Simulation summary

| Formula | System | Theory | Remark | Activation barrier from the adsorbed reactant [eV] |
|---|---|---|---|---|
| the reaction (CH3)3CNH2* → CH3C(CH2)(CH3)NH2* + H* on Ru(0001) precovered with 2.5 acac per nm² | 1.59 nm² cell, acac: acetylacetonate | rev-vdW-DF2 | this method missed its lab check on clean surfaces' barriers | 0.46 |
| H-elimination step cyclo[C(CH$_3$)CCCHCH(O)]* → cyclo[C(CH$_2$)CCCHCH(O)]* + H* on an Ir(100) slab | - | rev-vdW-DF2 | this method missed its lab check | 0.74 |
| elementary step CF$_2$O* + * → CFO* + F* on Rh(100) | - | RPBE//rev-vdW-DF2 | the reactant is unbound in this method, so this means little | 0.14 |